Q: What does hybrid DFT (HSE06) give for the (110) surface of Hf5Fe4Cu in P4/mmm (8.7 Å film)?
A: The average DOS within approximately ±0.2 eV of the Fermi level is 0.460 states/eV per atom and the highest spin moment of any atom is 2.652 Bohr magnetons.

Task: estimate the hybrid DFT (HSE06) result for trigonal Ga2AgPd2Sc in P-3m1, #164.
Answer: average DOS within approximately ±0.2 eV of the Fermi level 0.331 states/eV per atom

Q: What does DFT (PBEsol) give for a (001)-oriented surface of tetragonal Co4TiGe6 in I-42m, #121 (12.7 Å film)?
A: The average DOS within approximately ±0.2 eV of the Fermi level is 0.601 states/eV per atom.

Q: What does DFT (PBEsol) give for hexagonal ZnTi6As2 in P-62m, #189?
A: The average DOS within approximately ±0.2 eV of the Fermi level is 0.697 states/eV per atom, the VRH shear modulus G is 79.01 GPa, the VRH-averaged elastic modulus E is 200.1 GPa, the second-order elastic constant C11 is 254.8 GPa, the second-order elastic constant C12 is 99.64 GPa and the second-order elastic constant C13 is 97.22 GPa.

Q: What does DFT (r2SCAN) give for a film with its surfaces parallel to the (001) planes of In3Au4Pd2 (about 8 Å thick (on the ordered crystal's own axes), with Ga for the outermost In)?
A: The average DOS within approximately ±0.2 eV of the Fermi level is 0.323 states/eV per atom.

Task: estimate the HSE03 result for a (110)-oriented surface of tetragonal Sn4Rh in I4_1/acd, #142 (8.9 Å film).
Answer: average DOS within approximately ±0.2 eV of the Fermi level 0.324 states/eV per atom

Q: What does rev-vdW-DF2 give for a (10-10)-oriented surface of hexagonal HgPdLa in P-62m, #189 (13.4 Å film)?
A: The average DOS within approximately ±0.2 eV of the Fermi level is 0.763 states/eV per atom.

Task: estimate the DFT (LDA) result for a (11-20)-oriented surface of trigonal La3GeS2 in P-3m1, #164 (10.6 Å film).
Answer: average DOS within approximately ±0.2 eV of the Fermi level 0.432 states/eV per atom